Computed values

IrAl [Pm-3m], Al vacancy at the antiphase boundary on (110), with a shift of 1/2[1-11], after sliding sideways from the ideal structure / r²SCAN (remark: not checked against measurements; the reference site may not be converged) / ΔE_seg (site adjacent to the fault plane, nearest position, negative = segregation favored) 1.763 eV / E_seg at the most stable site near the fault, negative for binding 0.689 eV
cubic gallium antimonide [F-43m], Sn substituting for Ga at an intrinsic stacking fault (ISF) on (111), charge +1 / HSE06 on r²SCAN geometries (remark: not checked against measurements) / dopant segregation energy at the site closest to the fault plane, taken from the side of the polar fault with the lower dopant energy, negative values meaning segregation is favored -0.022 eV
cubic platinum [Fm-3m], Ca substituting for Pt at an intrinsic stacking fault (ISF) on (111) / RPBE on r²SCAN geometries (remark: not checked against measurements) / ΔE_seg (site adjacent to the fault plane, nearest position, negative = segregation favored) -0.211 eV
Cu [Fm-3m], V on Cu's site at the top of the slip by 1/2[1-10] on (110) / PBEsol on r²SCAN geometries (remark: not checked against measurements) / ΔE_seg (site adjacent to the fault plane, nearest position, negative = segregation favored) 0.092 eV / E_seg at the most stable site near the fault, negative for binding -0.044 eV
cubic molybdenum [Im-3m], Ti replacing Mo at the peak of the γ-surface path for a 1/2[11-1] displacement on (112) / RPBE on r²SCAN geometries (remark: not checked against measurements) / ΔE_seg (site adjacent to the fault plane, nearest position, negative = segregation favored) 0.117 eV / E_seg at the most stable site near the fault, negative for binding 0.094 eV
SiC [F-43m], Sc on Si's site at the extrinsic stacking fault on (111), charge -1 / HSE06 on r²SCAN geometries (remark: not checked against measurements) / dopant segregation energy at the site closest to the fault plane, taken from the side of the polar fault with the lower dopant energy, negative values meaning segregation is favored -0.168 eV
Hf in place of one Co atom 0.1 Å below the Co/Si-terminated CoSi(100) surface / rev-vdW-DF2 (remark: this method missed its lab check on pure metals) / energy of segregation from the corresponding site 4.3 Å deep to this site (negative if favorable) -1.89 eV
Si-terminated C54-TiSi2(111) with one Ti atom 1.0 Å below the surface replaced by C, axes a < b < c, C relaxes off the site / r²SCAN+rVV10 on rescaled rev-vdW-DF2 geometries (remark: the same calculation in rev-vdW-DF2 missed its lab check on pure metals; the clean surface is partly reconstructed; reference state: metastable, as a structure with a displaced host atom lies lower) / energy of segregation from the corresponding site 4.7 Å deep to this site (negative if favorable) -2.04 eV
cubic tantalum [Im-3m], La substituting for Ta at the (112) coherent twin boundary, after sliding sideways from the ideal structure / RPBE on r²SCAN geometries (remark: not checked against measurements) / ΔE_seg (site adjacent to the fault plane, nearest position, negative = segregation favored) -0.124 eV / E_seg at the most stable site near the fault, negative for binding -0.111 eV
I substituting for one W atom at a depth of 3.1 Å in Si-terminated tetragonal WSi2(112) / rev-vdW-DF2 (remark: this method missed its lab check on pure metals; metastable, as a structure with a displaced host atom lies over 1 eV lower; reference state: metastable, as a structure with a displaced host atom lies lower) / energy of segregation from the corresponding site 5.1 Å deep to this site (negative if favorable) -1.22 eV
cubic indium arsenide [F-43m], hydrogen interstitial at an intrinsic-type stacking fault with (111) fault plane, charge +1 / HSE06 on r²SCAN geometries (VASP) (remark: not checked against measurements; uncertain by about 0.005 eV from the potential step across the fault) / minimum segregation energy over sites in the planar fault, for the side of the polar fault on which the defect has the lower energy, negative if bound to the fault -0.040 eV
Al3Sc [Pm-3m], Ni on Al's site at the antiphase boundary on (111), with a shift of 1/2[1-10] / r²SCAN (VASP) (remark: not checked against measurements) / ΔE_seg (site adjacent to the fault plane, nearest position, negative = segregation favored) 0.260 eV / E_seg at the most stable site near the fault, negative for binding 0.081 eV / change in the fault energy per 1% of sites (of the Al sites, estimated for a dilute random solution) 12.1 mJ/m²
cubic aluminum [Fm-3m], S substituting for Al at an intrinsic stacking fault (ISF) on (111) / PBEsol on rescaled r²SCAN geometries (VASP) (remark: not checked against measurements; a lower structure may be missing) / ΔE_seg (site adjacent to the fault plane, nearest position, negative = segregation favored) -0.237 eV
cubic ruthenium [Fm-3m], boron interstitial at an intrinsic-type stacking fault with (111) fault plane / PBEsol on rescaled r²SCAN geometries (VASP) (remark: not checked against measurements) / E_seg at the most favorable fault site, negative for attraction to the fault 0.912 eV / E_seg at the most stable site near the fault, negative for binding 0.072 eV
cubic ruthenium aluminide [Pm-3m], germanium replacing aluminum at the fault corresponding to the peak of the [001](110) GSFE curve / PBEsol on r²SCAN geometries (remark: not checked against measurements; the straight path's top, though a path that relaxes sideways is lower) / ΔE_seg (site adjacent to the fault plane, nearest position, negative = segregation favored) -0.191 eV
hexagonal gallium nitride [P63mc], interstitially incorporated sodium at the prismatic fault with (11-20) habit plane, with a shift of 1/2[1-101], charge +1 / PBEsol on r²SCAN geometries (remark: not checked against measurements) / E_seg at the most favorable fault site, negative for attraction to the fault -2.524 eV
cubic iridium [Fm-3m], W substituting for Ir at the (111) coherent twin boundary / r²SCAN (remark: not checked against measurements; the reference site may not be converged) / ΔE_seg (site adjacent to the fault plane, nearest position, negative = segregation favored) -0.110 eV / E_seg at the most stable site near the fault, negative for binding -0.139 eV
Au [Fm-3m], Nb on Au's site at the intrinsic stacking fault on (111) / r²SCAN (remark: not checked against measurements) / ΔE_seg (site adjacent to the fault plane, nearest position, negative = segregation favored) 0.094 eV / E_seg at the most stable site near the fault, negative for binding 0.015 eV
cubic zinc telluride [F-43m], Sb substituting for Te at an intrinsic stacking fault (ISF) on (111), charge -1 / HSE06 on r²SCAN geometries (remark: not checked against measurements) / dopant segregation energy at the site closest to the fault plane, taken from the side of the polar fault with the lower dopant energy, negative values meaning segregation is favored 0.023 eV / minimum segregation energy over sites near the planar fault, for the side of the polar fault on which the defect has the lower energy, negative if bound to the fault 0.010 eV
hexagonal aluminum nitride [P63mc], Be substituting for Al at the I1 intrinsic stacking fault on (0001), charge -1 / r²SCAN (remark: not checked against measurements) / dopant segregation energy at the site closest to the fault plane, taken from the side of the polar fault with the lower dopant energy, negative values meaning segregation is favored 0.271 eV / minimum segregation energy over sites near the planar fault, for the side of the polar fault on which the defect has the lower energy, negative if bound to the fault 0.005 eV
W in place of one Co atom 1.9 Å below the Co/Si-terminated CoSi2(110) surface / BEEF-vdW on rescaled rev-vdW-DF2 geometries (remark: the same calculation in rev-vdW-DF2 missed its lab check on pure metals; reference state: metastable, as the impurity lies lower away from the site) / energy of segregation from the corresponding site 3.8 Å deep to this site (negative if favorable) 0.03 eV
cubic titanium nitride [Fm-3m], Sc replacing Ti at the peak of the γ-surface path for a 1/2[1-10] displacement on (110) / RPBE on r²SCAN geometries (remark: not checked against measurements) / ΔE_seg (site adjacent to the fault plane, nearest position, negative = segregation favored) 0.186 eV / E_seg at the most stable site near the fault, negative for binding 0.039 eV
hexagonal zinc oxide [P63mc], Ga substituting for Zn at the I1 intrinsic stacking fault on (0001), charge +1 / PBEsol on r²SCAN geometries (remark: not checked against measurements) / dopant segregation energy at the site closest to the fault plane, taken from the side of the polar fault with the lower dopant energy, negative values meaning segregation is favored 0.027 eV / minimum segregation energy over sites near the planar fault, for the side of the polar fault on which the defect has the lower energy, negative if bound to the fault 0.004 eV
cubic silver [Fm-3m], Pb replacing Ag at the peak of the γ-surface path for a 1/6[11-2] displacement on (111) / r²SCAN (remark: not checked against measurements) / ΔE_seg (site adjacent to the fault plane, nearest position, negative = segregation favored) -0.076 eV / change in fault energy per 1% of sites, estimated for a dilute random solid solution -1.8 mJ/m²